{"compound": "Co₅CrO₁₂", "space_group": "P1̄", "method": "r2SCAN+U+rVV10", "electrons per atom (filled shells, Co 3d)": 6.9, "band centre from the valence band top (filled shells, Co 3d) [eV]": -3.73, "electrons per atom (filled shells, Cr 3d)": 3.9, "band centre from the valence band top (filled shells, Cr 3d) [eV]": -3.07, "electrons per atom (filled shells, O 2p)": 4.8, "band centre from the valence band top (filled shells, O 2p) [eV]": -3.16}
{"compound": "HoK₂PmTe₄", "space_group": "P2/m", "method": "r2SCAN+rVV10", "electrons per atom (filled shells, K 3p)": 6.0, "band centre from the valence band top (filled shells, K 3p) [eV]": -13.76, "electrons per atom (filled shells, Pm 5d)": 1.9, "electrons per atom (filled shells, Ho 5d)": 1.8, "electrons per atom (filled shells, Te 5s)": 1.7, "band centre from the valence band top (filled shells, Te 5s) [eV]": -10.11}
{"compound": "C₆Gd₃Mn₂", "space_group": "P6₃/m", "method": "r2SCAN", "electrons per atom (filled shells, Gd 5d)": 2.0, "band centre from the Fermi level (filled shells, Gd 5d) [eV]": -3.79, "electrons per atom (filled shells, Gd 4f)": 7.1, "band centre from the Fermi level (filled shells, Gd 4f) [eV]": -5.31, "electrons per atom (filled shells, Mn 3d)": 5.7, "band centre from the Fermi level (filled shells, Mn 3d) [eV]": -2.72}
{"compound": "Sc6Cu2Au", "space_group": "Immm", "method": "r2SCAN", "electrons per atom (filled shells, Sc 3d)": 1.9, "band centre from the Fermi level (filled shells, Sc 3d) [eV]": -1.30, "electrons per atom (filled shells, Cu 3d)": 9.7, "band centre from the Fermi level (filled shells, Cu 3d) [eV]": -3.61, "electrons per atom (filled shells, Au 5d)": 9.5, "band centre from the Fermi level (filled shells, Au 5d) [eV]": -5.14}